Simulation summary

underdense amorphous InGaZnO$_4$ of density 4.75 g/cm³, O atom (bonded to 1 In and 3 Zn; 3.46 Å from the defect) at an O vacancy holding two H (charge +2; as one H on metal and a hydroxyl; the missing O was bonded to 2 In, 1 Ga and 1 Zn; nearest metals Zn at 2.0 Å, Ga at 2.1 Å, In at 2.6 Å, In at 2.7 Å and Ga at 3.3 Å) by LAK on r2SCAN geometries (remark: such values missed their lab check; a learned potential made the glass) => ¹⁷O quadrupolar coupling constant C_Q -1.62 MHz
Ga-Zn-O in the amorphous phase (Ga:Zn at. ratio 1:1), O atom (bonded to 1 Ga and 3 Zn at 1.94 to 2.10 Å), defect-free, quenched sample 1 by HSE06 on r2SCAN geometries (remark: such values missed their lab check; a learned potential made the glass) => ¹⁷O quadrupolar coupling constant C_Q -5.04 MHz